Calculated properties

| Formula | Space group | Case | Theory | Remark | Result |
|---|---|---|---|---|---|
| Ta3TiMo2Pt2 | I4mm | - | PET-OMAD-S (machine-learned potential) | - | volume per atom 16.1 Å^3/atom |
| InAu₂PdCo | P3m1, #156 | - | HSE | - | density of states within about 0.4 eV of the Fermi energy 0.367 states/eV per atom; maximum site-projected spin moment 2.155 μB |
| (101̄0) Bi₂AsTe surface | R3̄m, #166 | 3.9 Å thick film | r²SCAN | doubtful | density of states within about 0.2 eV of the Fermi energy 0.432 states/eV per atom |
| Pt₃CuRuTa | R3m, #160 | - | r²SCAN | doubtful: the cell and its end members may not have kept one structure | mixing energy relative to TaRuCu₄ and TaRuPt₄ in the F4̄3m structure -72.5 meV atom⁻¹ |
| CrNb₃ | Fm3̄m, #225 | - | M11-L | - | density of states within about 0.4 eV of the Fermi energy 1.292 states/eV per atom |
| InY₂P | R3̄m, #166 | - | WC | - | density of states within about 0.4 eV of the Fermi energy 0.518 states/eV per atom |
| B2 cobalt aluminide | Pm3̄m, #221 | B substituting for Al, 12.5% B doping | PBEsol+DMFT | - | highest long-lived on-site d-electron moment in the paramagnetic (PM) phase 0.139 μB; largest unscreened (instantaneous) d-shell local moment 1.325 μB |
| AlCu₂Ni | I4/mmm, #139 | - | GGA-PBEsol | - | density of states within about 0.2 eV of the Fermi energy 0.430 states/eV per atom; average electron speed at the Fermi level 6.850 10⁵ m/s |